1. W (110), bare, tricarbonyl(trimethylenemethane)ruthenium adsorbed on a full inhibitor layer of butanal (bound by butanal → C4H7O* + ½ H2; 4.0 per nm²), A = 1.48 nm², P = 10 Pa: transition-state theory on optB88-vdW//r2SCAN+rVV10 (remark: not checked against measurements; with estimated vibrations) log₁₀ of the equilibrium fractional surface coverage of the undissociated molecule at 250 °C, reactions excluded -9.3
2. amorphous SiO₂ film surface with an areal OH density of 4.1/nm², (cyclopentadienyl)tris(dimethylamido)hafnium adsorbed on a full inhibitor layer of butyltrihydroxysilane (bound by Si(nBu)(OH)3 + H* → SiC4H11O2* + H2O; 2.8 per nm²), less one molecule per cell,, A = 1.45 nm², P = 10 Pa: transition-state theory on rev-vdW-DF2//r2SCAN+rVV10 (remark: not checked against measurements; a better pose may have been missed; one patch of a glass that a learned potential made; the slab has a lower form; with estimated vibrations) log₁₀ of the equilibrium fractional surface coverage of the undissociated molecule at 250 °C, reactions excluded -9.2
3. amorphous Si₃N₄ with 4.3 NH₂ and 4.3 NH per 100 Å² of surface, HfCl4 adsorbed on a full inhibitor layer of 1,2,4-triazole (bound by triazole + NH2* → C2H2N3* + NH3; 3.4 per nm²), less one molecule per cell,, A = 1.16 nm², P = 10 Pa: transition-state theory on HSE06-D3(BJ)//r2SCAN+rVV10 (remark: not checked against measurements; one patch of a glass that a learned potential made; the slab has a lower form; with estimated vibrations) log₁₀ of the equilibrium fractional surface coverage of the undissociated molecule at 250 °C, reactions excluded 0.0
4. Ru (0001), bare, bis(ethylcyclopentadienyl)ruthenium adsorbed on a full inhibitor layer of ethanol (bound by EtOH → C2H5O* + ½ H2; 5.7 per nm²), A = 1.57 nm², P = 10 Pa: transition-state theory on rev-vdW-DF2//r2SCAN+rVV10 (remark: not checked against measurements; with estimated vibrations) log₁₀ of the equilibrium fractional surface coverage of the undissociated molecule at 250 °C, reactions excluded -9.9
5. amorphous Al2O3 with 7.2 OH per nm², trimethylaluminium adsorbed on a full inhibitor layer of acetic acid (bound by AcOH + OH* → C2H3O2* + H2O; 5.4 per nm²), less one molecule per cell,, 1.11 nm² cell, gas at 10 Pa: transition-state theory on rev-vdW-DF2//r2SCAN+rVV10 (remark: not checked against measurements; one patch of a glass that a learned potential made; the reference layer relaxed to a lower form; the slab has a lower form; with estimated vibrations) log₁₀ of the equilibrium fractional surface coverage of the undissociated molecule at 250 °C, reactions excluded -3.2
6. bare (100) face of TiN, bis(ethylcyclopentadienyl)ruthenium adsorbed on a full inhibitor layer of butanal (bound by butanal → C4H7O* + ½ H2; 5.6 per nm²), less one molecule per cell,, A = 1.78 nm², P = 10 Pa: transition-state theory on optB88-vdW//r2SCAN+rVV10 (remark: not checked against measurements; with estimated vibrations) log₁₀ of the equilibrium fractional surface coverage of the undissociated molecule at 250 °C, reactions excluded -7.1